DFT results

A boron dopant on an indium site in bixbyite indium(III) oxide (In site symmetry C2, defect charge +2, B off-site, excl. free-carrier scattering, N_def = 1e20 cm^-3) was studied in r2SCAN + T-matrix and Boltzmann transport (remark: this method missed its lab check on dopants that give free carriers; the defect's scattering is probably a little low), where its defect contribution to the mean phonon scattering rate at 0.5 THz equals 0.14 ns⁻¹, its defect contribution to the mean phonon scattering rate at 1 THz equals 2.5 ns⁻¹, its defect contribution to the mean phonon scattering rate at 1.5 THz equals 16 ns⁻¹, its defect contribution to the mean phonon scattering rate at 2 THz equals 59 ns⁻¹, its defect contribution to the mean phonon scattering rate at 3 THz equals 130 ns⁻¹ and its defect contribution to the mean phonon scattering rate at 4 THz equals 120 ns⁻¹.

Within RPBE at r2SCAN's lattice, a complex of a nitrogen dopant on an oxygen site and the zinc vacancy in zinc oxide (charge -2, Cs symmetry, local vibrational mode: the highest of 3) (remark: its lab check passed, but had no case like this) is found to have a harmonic frequency of 655 cm-1.

Within HSE, Pt on Al's site in wurtzite AlN (space group P63mc) (charge +1, spin 1, about C3v symmetry, nucleus: Al with 4 N at 1.87 to 1.91 Å, 2.99 Å from the atom with the most spin, mean of 3 alike) (remark: the sign means little, as η is near 1) is found to have a ²⁷Al CQ of -4.70 MHz and a η of 0.99.

Pca2₁ HfO2 with 6.25% Lu on cation sites, compensated by vacancies on 1.56% of O sites ((001) layer biaxially strained by -2%, one Hf30Lu2O63 quasirandom cell, no configurational averaging) was studied in r2SCAN+rVV10, where its cell volume per cation equals 32.48 Å³, its avg. polar displacement of anions vs. ideal fluorite lattice sites equals 0.285 angstrom and its mean in-plane stress (tensile positive) equals -10.1 GPa.